First-principles data

a-Al2O3-coated a-InGaZnO4, C on O's site with added H (charge +7; 4.6 Å into the amorphous InGaZnO4 from the interface; nearest its centre are O at 1.4 Å, C at 1.6 Å and H at 1.6 Å) in a stack / PBEsol on HSE06 geometries (remark: atoms' shifts narrowly missed their lab check; one small model of the interface; includes a wider rearrangement of the stack; an unsure alignment; atoms move off their sites) / defect-induced O 1s core-level binding energy shift (initial-state approximation, single atom at 2.5 Å from the defect centre, higher-valued of 2 groups there) 0.68 eV / defect-induced initial-state O 1s CLS of a single atom at 2.8 Å from the centre of the defect 3.67 eV / defect-induced initial-state Ga 2p CLS of a single atom at 3.1 Å from the centre of the defect 0.58 eV / defect-induced initial-state O 1s CLS of a single atom at 3.4 Å from the centre of the defect 1.25 eV / defect-induced initial-state Zn 2p CLS of a single atom at 3.5 Å from the centre of the defect 1.10 eV / defect-induced initial-state O 1s CLS of a single atom at 3.5 Å from the centre of the defect 1.27 eV